compound	space group	functional	mean Bader effective charge Q$_B$ of La [e]	mean Bader effective charge Q$_B$ of Pd [e]	mean Bader effective charge Q$_B$ of Cu [e]	mean Bader effective charge Q$_B$ of Ga [e]
LaPd$_4$CuGa$_2$	R$\bar{3}$m, rhombohedral	r2SCAN	1.54	-0.67	0.22	0.45